Computed values

PBEsol run on ordered NiSi0.25Ge0.75 (space group Pm) finished: density of states within about 0.4 eV of the Fermi level = 0.300 states/eV per atom
PBE run on Pt2NiPdGe4 (space group Pm), superlattice with 1/1 periodicity finished: density of states within about 0.4 eV of the Fermi level = 0.321 states/eV per atom
r2SCAN run on Hf2Ti2CN (space group P2), superlattice with 2/2 periodicity finished: density of states within about 0.4 eV of the Fermi level = 0.477 states/eV per atom
TPSS run on ZrNbCN (space group P4/mmm), superlattice with 1/1 periodicity finished: density of states within about 0.4 eV of the Fermi level = 0.378 states/eV per atom
PW91 run on CrSiMo2N4 (space group P-3m1), 2 + 2 superlattice finished: density of states within about 0.4 eV of the Fermi level = 0.476 states/eV per atom
PBE run on HfZrVN3 (space group P3m1) (remark: doubtful) finished: density of states within about 0.4 eV of the Fermi level = 0.547 states/eV per atom
AM05 run on CoNiSi2Ge2 (space group P4mm), superlattice with 1/1 periodicity finished: density of states within about 0.4 eV of the Fermi level = 0.261 states/eV per atom
r2SCAN run on CoCuGaAs (space group Pmn21) finished: density of states within about 0.4 eV of the Fermi level = 0.405 states/eV per atom
PBEsol run on Hf2CN (space group P-6m2) finished: density of states within about 0.4 eV of the Fermi level = 0.239 states/eV per atom
PBE run on SrLaGe4 (space group P6/mmm), superlattice with 2/2 periodicity finished: density of states within about 0.4 eV of the Fermi level = 0.476 states/eV per atom
PBEsol run on YSc2N3 (space group P-3m1) finished: density of states within about 0.4 eV of the Fermi level = 0.043 states/eV per atom
PBEsol run on TiPtSiGe (space group P21), superlattice with 2/2 periodicity (remark: doubtful: differences from other cells or methods may come from unequal k-meshes, smearings or other settings) finished: density of states within about 0.4 eV of the Fermi level = 0.440 states/eV per atom
PW91 run on LiCuSb (space group P63mc) finished: density of states within about 0.4 eV of the Fermi level = 0.378 states/eV per atom
LDA run on ordered Hf0.5Ti0.5W0.5Mo0.5Si2 (space group Pmm2), superlattice with 1/1 periodicity finished: density of states within about 0.4 eV of the Fermi level = 0.464 states/eV per atom
PBEsol run on PdPtNi2Zn4 (space group Pmmm), superlattice with 1/1 periodicity finished: density of states within about 0.4 eV of the Fermi level = 0.314 states/eV per atom
LDA run on PtNiSi2 (space group Pmn21) (remark: doubtful: the average over energy may be far from the value at the Fermi level itself, and can even change the other way) finished: density of states within about 0.4 eV of the Fermi level = 0.297 states/eV per atom
WC run on ordered Hf0.5Zr0.5MoN2 (space group P-6m2), superlattice with 2/2 periodicity finished: density of states within about 0.4 eV of the Fermi level = 0.292 states/eV per atom
PBE run on FeCoPd (space group P3m1) finished: density of states within about 0.4 eV of the Fermi level = 1.121 states/eV per atom, spin polarisation near the Fermi level = -64.55 %, largest spin moment on one atom = 2.749 μB
r²SCAN+D3(BJ) run on In4Al2PNSb4 (space group P-4m2), superlattice with 1/1 periodicity finished: density of states within about 0.4 eV of the Fermi level = 0.096 states/eV per atom
PBEsol run on CoNiGeSi (space group Pm) finished: density of states within about 0.4 eV of the Fermi level = 0.382 states/eV per atom
LAK run on A15 Nb3Ge (remark: doubtful) finished: density of states within about 0.4 eV of the Fermi level = 0.989 states/eV per atom
RPBE run on Sr2HfTaO6 (space group P4/mmm), superlattice with 1/1 periodicity finished: density of states within about 0.4 eV of the Fermi level = 0.181 states/eV per atom
PBE run on TiTaRu2 (space group P4/mmm) (remark: doubtful) finished: density of states within about 0.4 eV of the Fermi level = 0.724 states/eV per atom
LDA run on ordered Mo0.5W0.5GeSi (space group P4mm), superlattice with 2/2 periodicity finished: density of states within about 0.4 eV of the Fermi level = 0.171 states/eV per atom
SCAN run on Co4AgAuZn2 (space group P2/m), superlattice with 1/1 periodicity finished: density of states within about 0.4 eV of the Fermi level = 0.555 states/eV per atom, spin polarisation near the Fermi level = -50.41 %, largest spin moment on one atom = 1.880 μB
rSCAN run on ZrTiGe2 (space group Pmma) finished: density of states within about 0.4 eV of the Fermi level = 0.454 states/eV per atom
revPBE run on Pb2GeSn (space group P3m1) finished: density of states within about 0.4 eV of the Fermi level = 0.271 states/eV per atom
PBE run on SrNaInHg (space group P4/nmm), superlattice with 1/1 periodicity finished: density of states within about 0.4 eV of the Fermi level = 0.651 states/eV per atom
revPBE run on Pd2Fe2CoPtNi2 (space group Pmmm), superlattice with 2/2 periodicity finished: density of states within about 0.4 eV of the Fermi level = 0.849 states/eV per atom, spin polarisation near the Fermi level = -57.10 %, largest spin moment on one atom = 3.197 μB
WC run on TaSnC2 (space group P3m1), superlattice with 4/4 periodicity finished: density of states within about 0.4 eV of the Fermi level = 0.252 states/eV per atom
PBE run on Y2In (space group P63/mmc) (remark: doubtful) finished: density of states within about 0.4 eV of the Fermi level = 1.089 states/eV per atom
WC run on WGe2 (space group I4/mmm) finished: density of states within about 0.4 eV of the Fermi level = 0.293 states/eV per atom